Computed values

Crystal, Space group, Case, Theory, Remark, Result
Hf1 Ta1 Te8 Zr2, No. 12, -, MS-B86bl, -, calculated band gap 0.00 eV
VFe6Ir, P4/mmm, -, WC, doubtful, net magnetic moment 1.61 μB per atom
Hf2ZrTiO8, P-42m, +1% biaxial strain in the (001) plane, DFT-PBEsol, -, calculated band gap 3.35 eV
Cl5 Cs2 In1, No. 123, uniaxial strain ∥ [100]: -0.5%, DFT-HSE06, -, lattice constant c 5.211 Å; density 3.115 g/cm³; mean distance to the nearest neighbour 2.815 Å; shortest distance from In to its first shell of neighbours 2.488 Å; longest distance from In to its first shell of neighbours 2.605 Å; mean transverse strain 0.043 %
MnFeB8, P2/m, -, PET-OMat-S (machine-learned potential), -, volume 7.2 Å³ per atom
Be2 Hg1 Mg1 Te4, No. 160, -, PBE0, -, calculated band gap 2.33 eV
Fe4 Ge3 Si3, No. 21, uniaxial strain ∥ [001]: +1.5%, TPSSh, -, calculated band gap 0.70 eV
Al2 As1 Sb1, No. 187, -, DFT (LDA), doubtful: it includes the strain energy of another functional's geometry, formation energy -0.12 eV per atom
La3RhTe2, I4/mmm, -, DFT-PBEsol, -, formation energy -1.21 eV per atom
Ag5 Si1, No. 38, -, DFT-r2SCAN, -, volume 16.9 Å³ per atom
Cl1 N1 O1 Y2, No. 156, -, DFT-r2SCAN, doubtful, hole mass (harmonic mean over directions) 1.134 m_e
Al2 Ga3 P4 Sb1, No. 44, +3% (001) biaxial strain, MN15, -, calculated smallest direct gap 2.737 eV